Formula  System  Functional  Remark  Gallium-71 quadrupolar coupling C_Q [MHz]
amorphous In-Ga oxide (In:Ga = 1:2)  Ga atom (bonded to 5 O and 1 H; to 5 O without the defect; 1.76 Å from the defect) at an O vacancy holding one H (charge +1; as H on metal; the missing O was bonded to 2 In and 2 Ga; nearest metals Ga at 1.8 Å, Ga at 2.2 Å, In at 2.3 Å, In at 2.7 Å and Ga at 3.5 Å)  LAK on r²SCAN geometries  such values missed their lab check; a learned potential made the glass; includes a lasting rearrangement of the glass; the sign means little, as η is near 1  14.7